Simulation summary

PET-OMat-S (machine-learned potential) run on trigonal Ga2In2N3Sb (space group P3m1) (remark: doubtful: it includes the strain energy of another functional's geometry) finished: heat of formation = -0.1 eV per atom
r²SCAN run on Ba2ScTaO6 (space group P4/mmm) (remark: doubtful: it includes the strain energy of another functional's geometry) finished: heat of formation = -3.4 eV per atom
r²SCAN run on orthorhombic SnHfSiGeO8 (space group Imm2) (remark: doubtful: it includes the strain energy of another functional's geometry) finished: heat of formation = -2.5 eV per atom
PBE+D3(BJ) run on BiSbTe3 (space group C2/m) finished: heat of formation = -0.1 eV per atom
DFT-LDA run on monoclinic NbFeTe4 (space group Pm) (remark: doubtful: it includes the strain energy of another functional's geometry) finished: heat of formation = -0.3 eV per atom
DFT-LDA run on rhombohedral ordered GaTe0.5Se0.5 (space group R3m) (remark: doubtful: it includes the strain energy of another functional's geometry) finished: heat of formation = -0.4 eV per atom
PET-OMat-S (machine-learned potential) run on rhombohedral WHfCN (space group R3m) finished: heat of formation = -0.7 eV per atom
GGA-PBEsol run on rock-salt PbS, starting from the halite prototype finished: heat of formation = -0.6 eV per atom [lab value: formation enthalpy = -100.4 kJ/mol (298 K)]